Computed values

1. tetragonal Rh$_{6}$IrPt (P4/mmm): r2SCAN meta-GGA theoretical band gap with SOC 0.00 eV
2. tetragonal Li$_{4}$PaS$_{5}$ (I4/m): r2SCAN meta-GGA theoretical band gap with SOC 0.00 eV
3. monoclinic Nb$_{2}$MoTe$_{6}$ (C2/m): r2SCAN+rVV10 theoretical band gap with SOC 0.00 eV
4. HfZrTiNi2Pd2As4 (Pm): r2SCAN meta-GGA theoretical band gap with SOC 0.00 eV
5. Ba6PdPt2Au (R3): r2SCAN meta-GGA theoretical band gap with SOC 0.00 eV
6. hexagonal Sc$_{5}$ZnSn$_{3}$ (P6$_{3}$/mcm): r2SCAN meta-GGA theoretical band gap with SOC 0.00 eV
7. Ca2Pt2Sn (C2/c): r2SCAN meta-GGA theoretical band gap with SOC 0.00 eV
8. monoclinic Nb$_{2}$Te$_{2}$S (P2$_{1}$/m): HSE06 hybrid DFT theoretical band gap with SOC 0.00 eV
9. monoclinic PdRh$_{2}$Te$_{4}$ (C2/m): HSE06 hybrid DFT theoretical band gap with SOC 0.00 eV
10. cubic Sc$_{4}$Rh$_{7}$Sn$_{6}$ (Im$\bar{3}$m): r2SCAN meta-GGA theoretical band gap with SOC 0.00 eV
11. tetragonal Ca$_{2}$IrCu (P4/mmm): r2SCAN meta-GGA theoretical band gap with SOC 0.00 eV
12. cubic YIr$_{4}$In (F$\bar{4}$3m): r2SCAN meta-GGA theoretical band gap with SOC 0.00 eV